Computed values

According to DFT (PBE), TiMoCo4 (space group P-6m2) (+2.4% shear strain between [0001] and [1-100]) has a density of states within about 0.4 eV of the Fermi level of 1.534 states/eV per atom, a spin polarisation near the Fermi level of -6.44 %, a largest spin moment on one atom of 1.013 μB, an energy relative to the unstrained cell of 1.545 meV/atom and a shear stress of 1.686 GPa.
At the DFT (r2SCAN) level, Ti3MoN2 (space group Pc) shows a density of states within about 0.4 eV of the Fermi level of 0.536 states/eV per atom.
According to r2SCAN+SOC, Y3Sc2InP6 (space group P3m1) has a density of states within about 0.4 eV of the Fermi level of 0.116 states/eV per atom.
At the DFT (r2SCAN) level, SrHfFe2Ga10 (space group Pmmm) shows a density of states within about 0.4 eV of the Fermi level of 0.387 states/eV per atom.
At the DFT (LDA) level, ordered ZrNiGe0.5Si0.5 (space group Pmn21) (keeping the Ti2Ni2GeSi lattice) (remark: doubtful: the average over energy may be far from the value at the Fermi level itself, and can even change the other way) shows a density of states within about 0.4 eV of the Fermi level of 0.416 states/eV per atom.
At the LAK level, ordered Ta0.5Nb0.5N (space group Imm2) (Imm2 site ordering, fraction of unlike pairs = 58%) shows a density of states within about 0.4 eV of the Fermi level of 0.051 states/eV per atom.
At the DFT (PBEsol) level, CsW2O6 (space group Fd-3m) (remark: doubtful) shows a density of states within about 0.4 eV of the Fermi level of 0.503 states/eV per atom.
At the DFT (PBE) level, W3HfSe6Te2 (space group Pmm2) shows a density of states within about 0.4 eV of the Fermi level of 0.301 states/eV per atom.